Compound  Symmetry  Case  Method  Volume [A^3/atom]
InAlP2  P-4m2  +0.5% uniaxial strain along [001]  GFN1-xTB (tight binding)  24